Within CCSD(T)//ωB97X-D3(BJ), the gas-phase dissociation AlBr3(PMe3) → AlBr3 + PMe3 (remark: not checked against measurements) is found to have a bond dissociation energy D_0 of 1.58 eV.
the loss of NiPr2 from SeH(NiPr2) to give SeH in the gas phase was studied in B2GP-PLYP-D3(BJ)//ωB97X-D3(BJ) (remark: not checked against measurements), where its bond dissociation energy D_0 equals 1.92 eV.
the gas-phase dissociation NiH(iPr-amd) → Ni(iPr-amd) + H (iPr-amd: N,N'-diisopropylacetamidinato) was studied in B2GP-PLYP-D3(BJ)//ωB97X-D3(BJ) (remark: not checked against measurements), where its bond dissociation energy D_0 equals 2.05 eV.
Within B2GP-PLYP-D3(BJ)//ωB97X-D3(BJ), the gas-phase dissociation TeCl(OtBu) → Te(OtBu) + Cl (remark: not checked against measurements) is found to have a bond dissociation energy D_0 of 2.68 eV.
the gas-phase dissociation Hf(NMe2)3(OSiH3) → Hf(NMe2)2(OSiH3) + NMe2 was studied in r²SCAN-D4//ωB97X-D3(BJ) (remark: not checked against measurements), where its bond dissociation energy D_0 equals 3.85 eV.
Within r²SCAN-D4//ωB97X-D3(BJ), the gas-phase dissociation MgCl(NEtMe) → MgCl + NEtMe (remark: not checked against measurements) is found to have a bond dissociation energy D_0 of 2.67 eV.
Within B2GP-PLYP-D3(BJ)//ωB97X-D3(BJ), the gas-phase dissociation Fe(chd)(CO)3 → Fe(CO)3 + chd (chd: 1,3-cyclohexadiene) (remark: not checked against measurements; the double hybrid and the other functionals disagree; spin-contaminated) is found to have a bond dissociation energy D_0 of 3.83 eV.
the gas-phase dissociation NbF4(OiPr) → NbF4 + OiPr was studied in B2GP-PLYP-D3(BJ)//ωB97X-D3(BJ) (remark: not checked against measurements), where its bond dissociation energy D_0 equals 4.21 eV.
Within CCSD(T)//ωB97X-D3(BJ), the gas-phase dissociation SnEtCl3 → SnEtCl2 + Cl (remark: not checked against measurements) is found to have a bond dissociation energy D_0 of 3.77 eV.
Within PBE0-D3(BJ)//ωB97X-D3(BJ), the gas-phase dissociation W(CO)5(thf) → W(CO)4(thf) + CO (thf: tetrahydrofuran) (remark: not checked against measurements) is found to have a bond dissociation energy D_0 of 1.75 eV.
Within PBE0-D3(BJ)//ωB97X-D3(BJ), the gas-phase dissociation YH(NEtMe)2 → Y(NEtMe)2 + H (remark: not checked against measurements) is found to have a bond dissociation energy D_0 of 2.92 eV.
Within PBE0-D3(BJ)//ωB97X-D3(BJ), the gas-phase dissociation Y(NH2)(NMe2)2 → Y(NMe2)2 + NH2 (remark: not checked against measurements) is found to have a bond dissociation energy D_0 of 3.99 eV.
the gas-phase dissociation AsMe2(NHtBu) → AsMe(NHtBu) + CH3 was studied in CCSD(T)//ωB97X-D3(BJ) (remark: not checked against measurements), where its bond dissociation energy D_0 equals 2.62 eV.
Within r²SCAN-D4//ωB97X-D3(BJ), the gas-phase dissociation GeCl3(hfac) → GeCl3 + hfac (hfac: hexafluoroacetylacetonato) (remark: not checked against measurements) is found to have a bond dissociation energy D_0 of 2.72 eV.
the gas-phase dissociation Ti(SiMe3)(OMe)3 → Ti(OMe)3 + SiMe3 was studied in ωB97M-V//ωB97X-D3(BJ) (remark: not checked against measurements), where its bond dissociation energy D_0 equals 1.99 eV.
the gas-phase dissociation ScEt3 → ScEt2 + C2H5 was studied in PBE0-D3(BJ)//ωB97X-D3(BJ) (remark: not checked against measurements), where its bond dissociation energy D_0 equals 2.76 eV.